With DFT-HSE06, we obtain for Ca₂ZnC₃N₆ (space group C2/m) (external pressure of 16 GPa) a theoretical smallest direct gap of 5.123 eV.
With DFT-HSE06, we obtain for cinnabar CdTe ((10-10) plane strained biaxially by +2.4%, remaining dimensions unchanged) a theoretical smallest direct gap of 0.928 eV. In experiments on unstrained CdTe (F-43m), the band gap is 1.45 eV (bulk).
Calculations on CaSr₃S₄ (space group P4/mmm) (under biaxial strain of +3% in the (100) plane) with DD-RSH-CAM yield a theoretical smallest direct gap of 4.235 eV.
Calculations on Mg5ZnO6 (space group P-6m2) (at 4 GPa) with MGGAC yield a theoretical smallest direct gap of 3.763 eV.